Calculated properties

transition-state theory on ωB97M-V//r²SCAN+rVV10 run on a-SiO₂ slab with 4.1 surface OH per nm², reaction O-H* + MoOF4 → O-MoOF3* + HF at a full inhibitor layer of (dimethylamino)trimethylsilane (bound by SiMe3(NMe2) + H* → SiC3H9* + C2H7N; 2.8 per nm²), less one molecule per cell,, in-plane cell area 1.45 nm², pressure of the gas 10 Pa (remark: not checked against measurements; one patch of a glass that a learned potential made; the slab has a lower form; with estimated vibrations) finished: E_a(from adsorbed state, 400 °C) in the Arrhenius rate law = 1.08 eV, log10 of the first-order rate constant for reaction of the adsorbed species, in s⁻¹, at 400 °C = 5.2, lg(k_rev/s⁻¹), T = 400 °C = 7.7, Arrhenius activation energy for desorption of the gaseous product at 400 °C = 0.61 eV, decadic logarithm of the rate constant for release of the gaseous product from the surface in s⁻¹ at 400 °C = 10.6, log10 of the reactive sticking probability at 400 °C = -6.0